Calculated properties

2H-MoSe2, point defect Ca_Mo, 5.56% Ca by SOGGA11-X (remark: doubtful: the moment doesn't fit the electron count, so bands are partly filled on this k-mesh) → net spin moment of the cell 1 μB, largest spin moment on one atom 0.209 μB